First-principles data

DFT-PBEsol predicts that CsSrFe4As4 (C2/m) has a formation enthalpy of -0.39 eV per atom.
RPBE gives PTaO4 (Cmmm) (remark: doubtful: it includes the strain energy of another functional's geometry) a formation enthalpy of -1.67 eV per atom.
DFT-PBEsol gives TaSiCSn (P3m1) a formation enthalpy of 0.54 eV per atom.
SevenNet-0 (machine-learned potential) predicts that BaSiCO (P3m1) has a formation enthalpy of -0.87 eV per atom.
DFT-PBE gives Cs2AuAlI6 (P4/mmm) a formation enthalpy of -0.95 eV per atom.
DFT (r2SCAN) gives LuHf2TaO8 (I-4) a formation enthalpy of -3.68 eV per atom.
DFT (LDA) gives TiPt3SSe7 (P3m1) (remark: doubtful: it includes the strain energy of another functional's geometry) a formation enthalpy of -0.61 eV per atom.
DFT-PBE gives a nanosheet of TiSnS2Se2 a formation enthalpy of -0.72 eV per atom.
DFT (LDA) gives Th2AsO2I (P4mm) a formation enthalpy of -2.82 eV per atom.
DFT (LDA) gives In6Se7 (P21/m) (remark: doubtful: it includes the strain energy of another functional's geometry) a formation enthalpy of -0.47 eV per atom.
PBE+U gives Sr4WCr3O12 (P4/mmm) a formation enthalpy of -2.75 eV per atom.
DFT-PBEsol gives Al3Ti3C4 (P3m1) a formation enthalpy of -0.23 eV per atom.